{"formula": "reaction Ru(CH2)Cp(CO)2* → RuCp(CO)2* + CH2* on Ru(0001)", "xc": "r2SCAN+rVV10//rev-vdW-DF2", "remark": "the same calculation in rev-vdW-DF2 missed its lab check", "activation barrier from the adsorbed reactant [eV]": 0.05}
{"formula": "BMe3 adsorbed on bare cubic TaN(100), distorted", "case": "molecularly adsorbed at 0.65 per nm²", "xc": "vdW-DF2", "remark": "the same calculation in r2SCAN+rVV10 missed its lab check; the thin slab distorts; the surface is metastable, as it has a lower form", "adsorption energy (negative if bound) [eV]": -0.58}
{"formula": "orthorhombic Hf0.5Zr0.5O2 (Pbcn, nonpolar) doped with 3.12 cation% Ga and 1.56 anion% F", "case": "zero stress, one Zr16Hf15GaO63F special quasirandom structure (SQS)", "xc": "r2SCAN+rVV10", "remark": "not checked against measurements", "energy relative to the polar Pca21 phase [meV per formula unit]": 78.4}
{"formula": "amorphous InGaZnO4", "case": "O atom (bonded to 2 In, 1 Ga and 1 Zn; 3.07 Å from the defect) at an O vacancy holding one H (charge +1; as H on metal; the missing O was bonded to 1 Ga and 3 Zn; nearest metals Zn at 1.8 Å, Zn at 1.9 Å, Zn at 2.6 Å, Ga at 3.0 Å and In at 3.4 Å)", "xc": "HSE06 on r2SCAN geometries", "remark": "such values missed their lab check; a learned potential made the glass", "quadrupole coupling C_Q of ¹⁷O [MHz]": -1.44}
{"formula": "Σ15 (5-12)[11-2] symmetric tilt grain boundary in diamond-cubic Si", "xc": "DFT-r2SCAN", "remark": "not checked against measurements; may depend on the cell's size", "work of separation [J/m²]": 2.32}
{"formula": "elementary step HI* + O* → OH* + I* on CoSi(100) with mixed Co/Si termination", "xc": "harmonic transition-state theory on r2SCAN+rVV10//rev-vdW-DF2", "remark": "the same calculation in rev-vdW-DF2 missed its lab check on barriers; the energy of spin polarization is rev-vdW-DF2's; the slab's lower magnetic state isn't used", "log10 of the forward rate constant in s⁻¹ (200 °C, per site at unit coverages)": 9.9, "log10 of the forward rate constant in s⁻¹ (300 °C, per site at unit coverages)": 10.4, "log10 of the forward rate constant in s⁻¹ (400 °C, per site at unit coverages)": 10.7, "log10 of the backward rate constant in s⁻¹ (300 °C, per site at unit coverages)": -0.4}
{"formula": "clean α-Al2O3(0001)", "case": "surface Al atom (bonded to 3 O, and to Cl of the adsorbate; 0.2 Å above the adsorbate-free surface's top heavy atom; one of 2 alike) beside intact adsorbed Si2Cl6, coverage = 0.73/nm2", "xc": "r2SCAN ΔSCF on r2SCAN+rVV10 geometries", "remark": "its lab check passed, but had no case like this; at best metastable, as a reacted form is lower", "core-level Al 2p3/2 binding-energy shift (relative to the substrate's own line) [eV]": 0.14, "initial-state part of the Al 2p3/2 shift (relative to the substrate's own line) [eV]": -0.13, "final-state (screening) part of the Al 2p3/2 shift (relative to the substrate's own line) [eV]": 0.27}
{"formula": "the gas-phase abstraction NbF5 + SiH3 → NbF4 + SiH3F", "xc": "ωB97X-D3(BJ)", "Nb-F distance (reacting bond in the first reactant) [Å]": 1.87, "Nb-F Mayer bond order (reacting bond in the first reactant)": 0.93, "Hirshfeld charge on the Nb in the first reactant [e]": 1.16}
{"formula": "CH3NH(a) → CH2NH(a) + H(a) on the Si-terminated (10-12) face of NbSi2", "xc": "r2SCAN+rVV10//rev-vdW-DF2", "remark": "not checked against measurements", "reaction energy (each species adsorbed separately) [eV]": 0.46}
{"formula": "amorphous multicomponent oxide with In, Ga and Zn cations in a mole ratio of 10:1:1", "case": "In atom (neighbours O at 2.07, 2.07, 2.13, 2.17 and 2.20 Å; nearest metal In at 3.13 Å), quenched, defect-free, sample ID 2", "xc": "LAK ΔSCF on r2SCAN geometries", "remark": "not checked against measurements; a learned potential made the glass", "core-level In 3d binding-energy shift (relative to its element's mean in the defect-free film) [eV]": 0.24}
{"formula": "initially bare AlN(10-10) surface at HBr coverage of 6.5 nm⁻²", "case": "reaction HBr(g) → HBr(surface, split or whole), lateral cell area of 0.93 nm²", "xc": "r2SCAN+rVV10", "remark": "not checked against measurements", "mean reaction energy (from zero up to this coverage) [eV]": -3.07, "mean reaction energy (from 4.3 per nm² up to this coverage) [eV]": -2.02}
{"formula": "the gas-phase reaction ReCp(CO)2(OH2) → ReCp(CO)(OH2) + CO", "xc": "CCSD(T)//PBE0-D3(BJ)", "remark": "not checked against measurements", "bond dissociation enthalpy at 298 K [kJ/mol]": 243.9}
{"formula": "N on O's site in amorphous In-Ga-Zn oxide (In:Ga:Zn = 1:2:1)", "case": "at an O site originally bonded to Zn at 1.87 Å, Zn at 1.91 Å, In at 1.99 Å", "xc": "HSE06 (relaxed in HSE06)", "remark": "a learned potential made the glass; not checked against measurements, and a related check on crystals missed; the RPA puts such levels lower in energy; one site in one model; includes a lasting rearrangement of the glass", "transition level below conduction band (+1/-1) [eV]": 0.91}
{"formula": "cyclo[CH(O)CHCHCHCHCH]* + O* → cyclo[CCHCH(O)CHCHCH]* + OH* on Rh(211)", "xc": "harmonic transition-state theory on rev-vdW-DF2", "remark": "this method missed its lab check on barriers", "log10 of the backward rate constant in s⁻¹ (300 °C, per site at unit coverages)": 6.2}
{"formula": "wurtzite AlN with Be on 2.08% of the cation sites and O on 2.08% of the anion sites", "case": "stress-free, one quasi-random Al47BeN47O cell", "xc": "DFT (LDA)", "remark": "not checked against measurements", "lattice constant a [Å]": 3.085, "lattice constant c [Å]": 4.932}
{"formula": "monoclinic HfO2", "sg": "P21/c", "case": "C on O's site next to C on O's site, charge +1, at a 3-fold site of O, C1 symmetry, local vibrational mode: the only one, mainly a stretch of C-C", "xc": "RPBE at r2SCAN's lattice", "remark": "its lab check passed, but had no case like this", "harmonic wavenumber [cm-1]": 1605}